DFT results

Within r²SCAN+rVV10, a C atom (in a molecule with no bond to the surface; bonded to 3 H and N; one of 6 alike) of intact adsorbed ZrCp(NMe2)3 on OH-terminated α-cristobalite SiO2(101) bearing 4.9 single Si–OH groups per square nanometer (adsorbate coverage of 0.61 per nm²) (remark: at best metastable, as a reacted form is lower) is found to have a bonded C–H distance of 1.10 angstrom, a bonded C–N distance of 1.45 angstrom and a vertical position with respect to the top non-H surface atom prior to adsorption of 1.2 angstrom.
the first-order saddle point on the gas-phase protolysis pathway from SiH2I2 + HBr to SiH2BrI + HI (on the singlet potential energy surface) was studied in ωB97X-D3(BJ), where its interatomic distance R(H-I) of the incipient bond equals 2.28 angstrom and its H–I Mayer bond order (forming bond) equals 0.20.
Within transition-state theory on r²SCAN+rVV10 with PBEsol's prefactor, a single Ag atom adsorbed on the Pt(111) surface at a biaxial tensile strain of 3% (remark: not checked against measurements; the slab's magnetism may be an artefact) is found to have a per-path rate constant for hopping in the lowest-barrier direction at 25 °C of 5.7e+09 s⁻¹, a per-path rate constant for hopping in the lowest-barrier direction at 100 °C of 1.8e+10 s⁻¹ and a per-path rate constant for hopping in the lowest-barrier direction at 250 °C of 6.7e+10 s⁻¹.
Within r²SCAN, an In atom (neighbours O at 2.10, 2.14, 2.15, 2.19 and 2.28 Å; nearest metal Zn at 2.96 Å; 5.27 Å from the defect) at an O vacancy holding one H (charge 0; as H on metal; the missing O was bonded to 3 In and 1 Zn; nearest metals Zn at 1.8 Å, In at 2.2 Å, In at 2.4 Å, In at 2.6 Å and Zn at 3.0 Å) in amorphous InGaZnO4 (remark: a learned potential made the glass; it may ionize in a larger cell; this form is never the stable one in HSE06) is found to have a local s spin magnetization inside the PAW sphere of 0.003 electrons, a p contribution to the atom's net spin in its projector augmented-wave (PAW) sphere of 0.001 electrons and a local d spin magnetization in the PAW sphere of 0.000 electrons.